First-principles data

According to r²SCAN ΔSCF on r²SCAN+rVV10 geometries, a Br atom (bonded to 2 La of the surface; accepting 2 H bonds from O) of reacted HBr (split into Br (on La) and H (on O)) on hydroxylated h-La2O3(0001) with 10.0 OH nm⁻² (surface coverage 0.83 nm⁻²) (remark: not checked against measurements; one of several forms of this termination; the surface is metastable, as it has a lower form; other products may be lower; a little less sure, as it converged slowly) has a ΔBE(Br 3d5/2) vs. Br bonded to H in HBr(g) of -5.22 eV and a Br 3d5/2 core-level shift minus its initial-state part, relative to Br bonded to H in gas-phase HBr of -2.29 eV.

At the r²SCAN ΔSCF on r²SCAN+rVV10 geometries level, a Br atom (in Br3Si; bonded to Si, and to Hf of the surface; one of 2 alike) of reacted SiBr4 (split into Br3Si (on Hf and O) and Br (on Hf)) on OH-terminated m-HfO2(-111) (terminal OH: 2.3 nm⁻², bridging OH: 2.3 nm⁻²) (surface coverage 0.76 nm⁻²) (remark: not checked against measurements; other products may be lower) shows a ΔBE(Br 3d5/2) vs. Br bonded to Si in SiBr4(g) of -1.84 eV, a Br 3d5/2 CLS in the initial-state approximation, relative to Br bonded to Si in isolated SiBr4 molecules of -0.52 eV and a Br 3d5/2 core-level shift minus its initial-state part, relative to Br bonded to Si in gas-phase SiBr4 of -1.32 eV.

According to PBEsol ΔSCF on r²SCAN+rVV10 geometries, a Br atom (in BrSi; bonded to Si) of reacted SiBr4 (split into BrSi (on Mo) and 3 × Br (on Mo)) on bare (110)-oriented molybdenum surface (surface coverage 0.89 nm⁻²) (remark: not checked against measurements; other products may be lower; a charge-transfer final state, so the main line may lie higher) has a Br 3d5/2 BE shift (after adding the work function of the surface without adsorbates, reference: Br attached to Si in SiBr4 vapor) of -2.77 eV.